Simulation summary

Task: estimate the DFT (r2SCAN) result for CaIrCu in Imma.
Answer: volume 17.1 Å³ per atom

Task: estimate the DFT (r2SCAN) result for ScAl₂Ge in I4/mmm.
Answer: field gradient Vzz (Sc) -0.84 ×10²¹ V/m², field gradient's asymmetry (Sc) 0.00, quadrupole coupling size (Sc) 4.46 MHz, highest NQR line (Sc) 0.956 MHz, field gradient Vzz (Al) 0.27 ×10²¹ V/m² and field gradient's asymmetry (Al) 0.00

Q: What does r2SCAN shifted to the HSE06 gap give for LiAg2PO4 in I-4?
A: The onset of direct absorption at 1 per μm is 3.52 eV, the calculated onset above band gap is 0.73 eV, the onset of direct absorption at 10 per μm is 5.80 eV, the direct absorption at 589 nm is 0.00 per μm and the efficiency of an ideal solar cell 0.5 μm thick by direct absorption is 0.9 %.

Task: estimate the DFT (r2SCAN) result for TaNb₃Cr₈ in P3m1.
Answer: elastic constant (C11) 358 GPa, elastic constant (C12) 192 GPa, elastic constant (C13) 186 GPa, elastic constant (C33) 376 GPa, elastic constant (C44) 59.3 GPa and elastic constant (C14) -0.2 GPa

Task: estimate the DFT (r2SCAN) result for LaSc₂Mg in P4mm.
Answer: nearest neighbours (Sc–Mg) 3.20 Å, nearest neighbours (Sc–Sc) 3.22 Å and nearest neighbours (La–La) 3.44 Å

Task: estimate the DFT (r2SCAN) result for Ti4C3N in R-3m.
Answer: field gradient Vzz (N) -0.53 ×10²¹ V/m², field gradient's asymmetry (N) 0.00, quadrupole coupling size (N) 0.261 MHz and highest NQR line (N) 0.196 MHz

Q: What does DFT (r2SCAN) give for Ca₃AuAl₃ in C2/m?
A: The mean Bader charge (Ca) is 1.35 e, the mean Bader charge (Au) is -2.65 e and the mean Bader charge (Al) is -0.47 e.

Task: estimate the r2SCAN+U result for PbTiO3-type Bi₂ZnVO₆.
Answer: nearest neighbours (V–O) 1.69 Å, nearest neighbours (Zn–O) 1.88 Å and nearest neighbours (Bi–O) 2.28 Å

Q: What does DFT (r2SCAN) give for Ba₃Sc₂H₂O₅ in I4/mmm?
A: The mean Bader charge (Ba) is 1.50 e, the mean Bader charge (Sc) is 2.03 e, the mean Bader charge (O) is -1.42 e and the mean Bader charge (H) is -0.74 e.

Q: What does hybrid DFT (HSE06) give for BaSnF₆ in Cmme?
A: The calculated least direct gap is 6.95 eV, the calculated band gap with spin-orbit coupling is 6.89 eV and the calculated least direct gap with spin-orbit coupling is 6.93 eV.

Q: What does DFT (r2SCAN) give for La₂NiIr₄Si₃ in P4̄m2?
A: The states at the Fermi level is 0.50 per eV per atom.

Q: What does DFT (r2SCAN) give for Sc₂NiOs₃ in R3̄m?
A: The states at the Fermi level per eV per atom of its element (Sc 3d) is 0.37, the states at the Fermi level per eV per atom of its element (Ni 3d) is 0.29 and the states at the Fermi level per eV per atom of its element (Os 5d) is 0.53.

Q: What does DFT (r2SCAN) give for La₂Pd₄AgP₃ in P4̄m2?
A: The formation energy is -0.93 eV per atom.

Q: What does DFT (r2SCAN) give for NbW₂MoB₄ in Amm2?
A: The formation energy is -0.54 eV per atom.

Task: estimate the DFT (r2SCAN) result for MgPd2Zn2 in P4/mbm.
Answer: interband ε2 (3 eV) 7.8 and interband ε2 (5 eV) 5.4

Task: estimate the r2SCAN+rVV10 result for Y₈NTe₃S₃ in R3̄m.
Answer: interband ε2 (3 eV) 5.2 and interband ε2 (5 eV) 5.8

Task: estimate the DFT (r2SCAN) result for LaMg₂Ag in Cmcm.
Answer: shear modulus 23.8 GPa, Young's modulus 61.3 GPa, Poisson ratio 0.29, density 4.84 g/cm³, hydrostatic bulk modulus 47.5 GPa and universal anisotropy index 0.74

Q: What does r2SCAN+rVV10 give for C₁₁H₁₃N₃O₃ in P2₁?
A: The volume is 9.0 Å³ per atom.

Q: What does r2SCAN+rVV10 give for SrH₂Br₄ in I4̄2d?
A: The energy above hull is 50 meV/atom, the cohesive energy is 2.93 eV/atom and the density is 3.85 g/cm³.

Q: What does r2SCAN+rVV10 give for Na2CaCuBr5 in Cmc21?
A: The electron density of states mass is 0.31 m_e, the effective density of conduction states at 300 K is 4.4e+18 per cm³, the distance to the next conduction band is 0.46 eV, the hole mass is 3.5 m_e, the hole density of states mass is 4.9 m_e and the effective density of valence states at 300 K is 2.7e+20 per cm³.

Q: What does DFT (r2SCAN) give for Sr₂ZrTiO₆ in Fm3̄m?
A: The volume is 13.0 Å³ per atom.

Task: estimate the DFT (r2SCAN) result for Pd₃Ag₂Au₃ in Immm.
Answer: field gradient Vzz (Ag) -2.43 ×10²¹ V/m² and field gradient's asymmetry (Ag) 0.07

Q: What does DFT (r2SCAN) give for Yb₃GaC in Pm3̄m?
A: The absorption of a small sphere in water (400 to 700 nm) is 16 μm²/μm³ and the absorption of a small sphere in water (700 to 1350 nm) is 12 μm²/μm³.

Q: What does DFT (r2SCAN) give for La2IrAu3Al4 in P-4m2?
A: The states at Fermi level with spin-orbit coupling is 0.53 per eV per atom.